Computed values

ZnSiN2 (space group R-3m) by r2SCAN → cell parameter a 2.821 Å, unit-cell parameter c 14.91 Å